Calculated properties

[r²SCAN] TlMo2O2Cl7 in P-1, triclinic, neutral Mo self-interstitial, 24-atom cell: M_tot per cell = 6 Bohr magnetons, maximum site-projected spin moment = 2.221 Bohr magnetons
[HISS+SOC] ordered HgS0.6Se0.4(100) surface in C2, monoclinic, 14.2 Å film: electron affinity (EA) = 4.94 eV
[HSE] FrYO2(11-20) surface in P63/mmc, hexagonal, 5.3 Å film: electron affinity (EA) = 1.06 eV
[GGA-PBEsol] Ti4InC2P in P-6m2, hexagonal: V/N = 13.5 Å3/atom
[HSE12s] RbHS(11-20) surface in R3m, rhombohedral, 12.9 Å film: IP = 5.34 eV
[r2SCAN+D3(BJ)] MgAl2Se4 in R-3m, rhombohedral, two-dimensional structure, 1 layer: cleavage energy = 0.26 J/m^2
[GGA-PBEsol] In3Ga4AsSb6 in Cm, monoclinic, Ge replacing Sb (site 1 of 6), 1 in 18: substitution energy = 0.39 eV
[MACE-MPA-0 (machine-learned potential)] Ru3CoRh2Al6 in Cmmm, Ir substituting for Co, 1 in 4: substitution energy = -0.99 eV
[DFT-LDA] Ti8C4O3 in C2/m, monoclinic, neutral C self-interstitial, 30-atom cell, from the pure elements (remark: doubtful: it includes the strain energy of another functional's geometry): ΔEf = -1.78 eV
[MACE-MPA-0+D3(BJ) (machine-learned potential)] ordered CdS0.2Se0.2Te0.6 in Cm, monoclinic, neutral Se self-interstitial, 30-atom cell, from the pure elements: ΔEf = 0.74 eV
[HSE] Ca2SnS4 in Ama2, orthorhombic, neutral antisite Sn on the Ca sublattice (5-fold site), 28-atom cell: computed maximum gap around the Fermi energy = 2.955 eV, computed occupied-unoccupied gap = 2.955 eV [observed: undoped Ca2SnS4 (orthorhombic): band gap 2.32 eV]
[LDA+U] Ta2Nb3V2N7 in P3m1, Cl substituting for N (site 4 of 7), 14.3% Cl (remark: doubtful): M_tot per cell = 0.262 Bohr magnetons, maximum site-projected spin moment = 0.222 Bohr magnetons